1. zinc-blende SiGe in F-43m, V_{Si} defect, an ordered alloy, charge +1, spin 1/2, about C3v symmetry, nucleus: Si with 4 Ge at 2.40 to 2.43 Å, 5.95 Å from the atom with the most spin, mean of 3 alike: PBEsol on HSE06 geometries (remark: sensitive to the k-mesh) spin density integrated over the atom's Voronoi cell 0.022 electrons
2. β-Si3N4 in P63/m, interstitial C, charge -1, spin 1/2, about Cs symmetry, nucleus: Si with 4 N at 1.73 to 1.74 Å, 4.8 Å from the atom with the most spin, mean of 2 alike: r2SCAN on HSE06 geometries spin density integrated over the atom's Voronoi cell 0.001 electrons
3. diamond cubic Si in Fd-3m, Ta_{Si} defect, charge 0, spin 1/2, about D2d symmetry, nucleus: Si with 4 Si at 2.36 Å, 6.66 Å from the atom with the most spin, mean of 8 alike: HSE spin density integrated over the atom's Voronoi cell 0.000 electrons
4. bixbyite Y2O3, N_{O} defect, charge 0, spin 1/2, about C1 symmetry, nucleus: Y with 5 O at 2.22 to 2.33 Å and 1 N at 2.42 Å, 2.42 Å from the atom with the most spin: PBEsol on HSE06 geometries spin density integrated over the atom's Voronoi cell 0.034 electrons
5. 4H-SiC, V_{Si}-N_{C} pair, 4H polytype, charge -2, spin 1/2, on the hexagonal site of C and the quasi-cubic site of Si, about C1 symmetry, nucleus: Si with 4 C at 1.83 to 1.90 Å, 1.83 Å from the atom with the most spin, the higher in isotropic coupling's size of 2 such: PBEsol on HSE06 geometries spin density integrated over the atom's Voronoi cell 0.007 electrons
6. baddeleyite-type HfO2, V_{Hf} defect, charge +1, spin 1/2, about C1 symmetry, nucleus: Hf with 7 O at 2.04 to 2.22 Å, 2.22 Å from the atom with the most spin: PBEsol on HSE06 geometries (remark: a lower, rearranged state exists; the state is in doubt) spin density integrated over the atom's Voronoi cell -0.004 electrons
7. monoclinic ZrO2 in P21/c, Cl_{O} defect, charge 0, spin 1/2, on the O site with 3 Zr at a mean 2.09 Å, about C1 symmetry, nucleus: Zr with 7 O at 2.06 to 2.28 Å, 3.12 Å from the atom with the most spin: r2SCAN on HSE06 geometries spin density integrated over the atom's Voronoi cell 0.167 electrons
8. diamond-cubic Ge in Fd-3m, F_{i}-V_{Ge} pair, at the measured lattice, charge -2, spin 1/2, about C1 symmetry, nucleus: Ge with 3 Ge at 2.47 to 2.54 Å and 1 F at 2.75 Å, 3.24 Å from the atom with the most spin: PBEsol on HSE06 geometries (remark: probably depends on the cell's size; sensitive to the k-mesh) spin density integrated over the atom's Voronoi cell 0.112 electrons
9. alpha-quartz SiO2 in P3221, N on O's site next to N on O's site, charge +1, spin 1/2, about C1 symmetry, nucleus: Si with 3 O at 1.59 to 1.62 Å and 1 N at 1.87 Å, 1.87 Å from the atom with the most spin: HSE spin density integrated over the atom's Voronoi cell 0.007 electrons, s contribution to the site's PAW-sphere spin magnetisation -0.001 electrons, local p-channel spin population (PAW-sphere projection) -0.001 electrons, Nd↑ − Nd↓ in the atom's PAW sphere 0.003 electrons
10. zinc-blende GaP in F-43m, vacancy of Ga, charge -1, spin 1, about C3v symmetry, nucleus: Ga with 4 P at 2.36 to 2.37 Å, 4.58 Å from the atom with the most spin, mean of 6 alike: r2SCAN on HSE06 geometries spin density integrated over the atom's Voronoi cell -0.001 electrons
11. hexagonal La2O3, V_{La}-N_{O} pair, charge +1, spin 1/2, on the O site with 4 La at a mean 2.39 Å, about C1 symmetry, nucleus: La with 7 O at 2.35 to 2.68 Å and 1 N at 3.24 Å, 3.24 Å from the atom with the most spin: PBEsol on HSE06 geometries spin density integrated over the atom's Voronoi cell 0.009 electrons
12. ZnGaInO4 in P2/m, V_{Ga}-Si_{Ga} pair, Ga and Zn ordered in rows, charge -1, spin 1/2, about C1 symmetry, nucleus: Si with 4 O at 1.60 to 1.68 Å, part of the defect, 5.35 Å from the atom with the most spin: HSE (remark: this charge is never the stable one) spin density integrated over the atom's Voronoi cell 0.000 electrons